Calculated properties

DFT-HSE06 gives AlGa5P2As4 (C2/m) (remark: doubtful: the cell and its end members may not have kept one structure) an alloy formation enthalpy from the Immm parent compounds Al3PAs2 and Ga3PAs2 of 5.769 meV/atom.